[DFT (r2SCAN)] tetragonal TaRhAl2 (space group P4/mmm), (110) slab, 4.1 Å slab (remark: doubtful): DOS near E_F (about ±0.2 eV) = 0.595 states/eV per atom
[DFT-PBEsol] rhombohedral Ba2BiTaO6, gadolinium-for-tantalum substitution, substitution level 1/4 (remark: doubtful): net spin magnetic moment per cell = 5.048 μB
[DFT-PBEsol] orthorhombic Ir4Sn3Pb (space group Imm2): DOS near E_F (about ±0.4 eV) = 0.452 states/eV per atom, mixing energy relative to IrSn and IrPb in the P63/mmc structure = 1.714 meV atom⁻¹
[DFT (r2SCAN)] cubic CaSiO3 perovskite (space group Pm-3m), Rh substituting for Ca, 1 in 8: energy of substitution = 8.79 eV